[hybrid DFT (HSE06)] YCo2GeB (I4mm): theoretical band gap = 0.00 eV
[hybrid DFT (HSE06)] BaIn2As2 (P2/m): theoretical band gap = 0.69 eV